DFT results

Formula	System	Method	Remark	Result
brookite TiO2 with 4 Sc for Ti and 2 O vacancies in 8 formula units	lowest-energy configuration found, zero stress, space group P1	r²SCAN+rVV10	not checked against measurements; the brookite cell is probably only metastable; the brookite cell is partly reconstructed; the brookite cell's phonons weren't tested	average distance from Sc to its bonded neighbors 2.095 Å; ECN of Sc 5.7; average distance from Ti to its bonded neighbors 1.879 Å; ECN of Ti 4.6
perovskite CaTiO3 with 1 Sc for Ti and 1 Nb for Ti in 8 formula units	lowest arrangement found, stress-free, space group P1	r²SCAN+rVV10	not checked against measurements	average distance from Sc to its bonded neighbors 2.063 Å; smallest nearest-neighbor distance around Sc 2.054 Å; ECN of Sc 6; largest scandium shift from the ideal position 0.01 Å; largest oxygen shift from the ideal position 0.57 Å